First-principles data

Sc$_{5}$SbSe$_{4}$Te$_{5}$ (Cm) was studied in DFT (LDA), where its atomic volume equals 26.4 A^3/atom. NiCu$_{4}$ (C2/m) was studied in DFT (PBE), where its unit cell dimension a equals 8.449 Å, its unit-cell parameter b equals 2.551 Å, its c-axis lattice parameter equals 6.246 Å, its density equals 8.874 g cm⁻³, its average nearest-neighbor distance ⟨d$_{NN}$⟩ equals 2.529 Å and its lattice angle β of the conventional cell equals 119.5 °. Within PET-OMAD-S (machine-learned potential), BaCaHf2O6 (P4/mmm) (at 9 GPa) is found to have an atomic volume of 13.2 A^3/atom. Within DFT (PBEsol), A15 Mo3Si (Pm-3n) (-2% biaxial strain in the (110) plane) is found to have an energy relative to the unstrained structure of 18.13 meV/atom and an average in-plane stress (tensile positive) of -10.22 GPa.